First-principles data

magnesium germanium nitride (MgGeN2) in R-3m, in the MgSnN2 lattice by WC -> second-order elastic constant C33 253.8 GPa, second-order elastic constant C44 75.30 GPa, νH 0.158, vL (polycrystal) 6.293 km s⁻¹, transverse wave speed cT in a polycrystalline solid 4.010 km s⁻¹, θD^el 580.6 K
RbLiS in P63/mmc, in the KLiS lattice by PBE -> second-order elastic constant C33 54.30 GPa, second-order elastic constant C44 25.06 GPa, νH 0.251, vL (polycrystal) 4.788 km s⁻¹, transverse wave speed cT in a polycrystalline solid 2.759 km s⁻¹, θD^el 319.6 K
InGa2N3 in I-4m2 by PBE -> second-order elastic constant C33 216.4 GPa, second-order elastic constant C44 109.0 GPa, νH 0.276, Vickers hardness predicted by an empirical model 11.93 GPa, vL (polycrystal) 6.427 km s⁻¹, transverse wave speed cT in a polycrystalline solid 3.576 km s⁻¹
K2PtC2 in P-3m1 by PBE -> second-order elastic constant C33 325.3 GPa, second-order elastic constant C44 5.67 GPa, νH 0.299
beta-copper(I) bromide in P63mc by PBE -> second-order elastic constant C33 70.17 GPa, second-order elastic constant C44 9.97 GPa, νH 0.374, vL (polycrystal) 3.389 km s⁻¹, transverse wave speed cT in a polycrystalline solid 1.521 km s⁻¹, θD^el 178.4 K [lab value: CuBr (F-43m): longitudinal speed of sound = 3.33 km/s (single crystal, low temperature, resonant Brillouin scattering), Debye temperature = 207 K (300 K)]
ScInN2 in P4/mmm by PBEsol -> second-order elastic constant C33 310.9 GPa, second-order elastic constant C44 129.2 GPa
Sc2PCl3 in P4/mmm by PW91 -> second-order elastic constant C33 190.6 GPa, second-order elastic constant C44 17.59 GPa
Li2Ca4ZnCd in R-3m by PBE -> second-order elastic constant C33 53.85 GPa, second-order elastic constant C44 13.66 GPa